ordered CdS$_{0.6}$Se$_{0.4}$ in R$\bar{3}$m | WC | ΔH$_f$: -0.57 eV/atom
TiPd$_2$Hg in Fm$\bar{3}$m | PET-OMAD-S (machine-learned potential) | ΔH$_f$: -0.44 eV/atom
PtAuSn$_2$ in P$\bar{3}$m1 | r²SCAN | ΔH$_f$: -0.36 eV/atom
HfZrTi2N4 in Pmmm | GGA-PBEsol | ΔH$_f$: -2.12 eV/atom